Simulation summary

| crystal | symmetry | system | functional | result |
|---|---|---|---|---|
| CrCoLa2O6 | R-3 | - | hybrid DFT (HSE06) | calculated widest gap in the density of states around EF 2.950 eV; calculated energy of the lowest unoccupied state relative to the highest occupied state 2.950 eV; maximum local spin moment 2.519 Bohr magnetons |
| ZrSc2Mg2 | I4/mmm | (101) facet, d_slab = 9.5 Å | DFT (LDA) | DOS near EF (about ±0.2 eV) 1.067 states/eV per atom |
| Sn2Au2CuAg | Cmme | (010) facet, d_slab = 13.3 Å | hybrid DFT (HSE06) | vacuum work function 4.53 eV |
| elpasolite-type FeLiK2F6 | - | F-site Br, 1 of 24 replaced | DD-r2SCANH | calculated widest gap in the density of states around EF 7.687 eV; calculated energy of the lowest unoccupied state relative to the highest occupied state 7.687 eV; M_tot per cell 20 Bohr magnetons; maximum local spin moment 4.400 Bohr magnetons |